Simulation summary

r2SCAN+SOC run on Sc2SbSe (11-20) (#187), 7.9 Å thick film finished: DOS near EF (about ±0.2 eV) = 0.651 states/eV per atom
r²SCAN run on MgSc2Sn2 (P4/mbm), (100) surface, 3.7 Å film finished: DOS near EF (about ±0.2 eV) = 1.208 states/eV per atom
r²SCAN run on Ti2Ir (#139) finished: DOS near EF (about ±0.2 eV) = 0.389 states/eV per atom, average Fermi velocity = 4.731 10⁵ m/s
GGA-PBEsol run on PdNiSn, (010) film, about 9 Å thick (on the ordered crystal's own axes), with Cu for the outermost Pd finished: DOS near EF (about ±0.2 eV) = 0.479 states/eV per atom
GGA-PBEsol run on Mg3PtPd2Ga3 (P-62m) (remark: doubtful) finished: DOS near EF (about ±0.2 eV) = 0.297 states/eV per atom
r²SCAN run on Sc2TaNbGe2, (001) film, about 15 Å thick, with Zr for the outermost Sc finished: DOS near EF (about ±0.2 eV) = 1.016 states/eV per atom
HSE run on MgZrZn2 (110) (#123), 10.9 Å thick film finished: DOS near EF (about ±0.2 eV) = 0.548 states/eV per atom
GGA-PBEsol run on NiAl2 (100) (#71), 7.8 Å thick film finished: DOS near EF (about ±0.2 eV) = 0.320 states/eV per atom